DFT results

According to r²SCAN, the Au_Pt defect in MgCu2-type YbPt2 (1 out of 16) has a substitution energy of 0.69 eV.

According to r²SCAN, the monoclinic Co1 Ni2 Pt3 (100) surface in C2/m (12.9 Å thin film) has a work function of 5.02 eV.

At the EAM (force field) level, the tetragonal Co1 Ni4 (100) surface in I4/m (8.2 Å thin film) shows a surface energy of 2.50 J/m².

At the r²SCAN level, orthorhombic Ag1 Mg2 Sr1 in Cmcm shows a lattice constant a of 4.470 Å, a lattice constant b of 11.36 Å, a lattice constant c of 8.509 Å, a density of 3.754 g/cm³, a mean distance to the nearest neighbour of 2.962 Å and a shortest distance between two atoms of 2.881 Å.